Computed values

Compound & Symmetry & System & Functional & Result \\
\hline
RhCoAl2 & P4/mmm & +0.75% uniaxial strain along [100] & DFT-PBE & frequency of the lowest Γ-point optical mode (negative values denote imaginary frequencies) 158.0 1/cm \\
L12 TiPt3 & Pm-3m & - & DFT-PBEsol & B$_0$ 268 GPa \\
tetragonal CuNb$_2$ & P4/mmm & - & LDA (VWN) & DOS within ~0.2 eV of E$_F$ 0.732 states/eV per atom; average v$_F$ 4.297 10⁵ m/s \\
trigonal ZrRbCsF$_6$ & P-3m1 & - & HSE06@PBE & calculated lowest direct bandgap 9.553 eV \\